| Compound | Symmetry | System | Theory | Distance from Li to Be (the 4th to 6th nearest Be) [Å] | Stretching force constant between Li and Be (the 4th to 6th nearest Be) [eV/Å²] |
|---|---|---|---|---|---|
| wurtzite BeO | P6₃mc, hexagonal | interstitial lithium, charge state +1 | DFT-r2SCAN | 2.18 | 3.3 |